Calculated properties

[HSE06] IrNiCu [I4mm], at 2.5 GPa: volume = 12.2 Å³ per atom
[MACE-MPA-0 (machine-learned potential)] LaAg2Au2In [Imm2]: elastic Debye temperature = 155.6 K
[PBEsol] InAlPSb [P2_1/m]: lattice constant a = 3.667 Å, lattice constant b = 4.956 Å, lattice constant c = 9.739 Å, density = 5.534 g/cm³, mean distance to the nearest neighbour = 2.588 Å, β of the conventional cell = 92.98 °
[HSE06] TiTaCu [P4/nmm]: density of states within about 0.2 eV of the Fermi level = 0.724 states/eV per atom
[HSE06] In3GaTe6 [R3]: calculated band gap = 0.00 eV
[r²SCAN] KAuC2 [P42/mmc]: lattice constant a = 5.151 Å, lattice constant c = 7.440 Å, density = 4.376 g/cm³, mean distance to the nearest neighbour = 1.917 Å, shortest distance from C to its first shell of neighbours = 1.238 Å, longest distance from C to its first shell of neighbours = 1.238 Å
[r²SCAN] TiSiC2 [P63mc]: mean electron mass = 0.41 electron masses
[PBEsol] Ti4Al3 [P6/mmm]: elastic constant C33 = 235.9 GPa, elastic constant C44 = 90.40 GPa, Poisson's ratio (Hill average) = 0.185, longitudinal speed of sound in a polycrystal = 7.886 km/s, transverse speed of sound in a polycrystal = 4.903 km/s, elastic Debye temperature = 639.9 K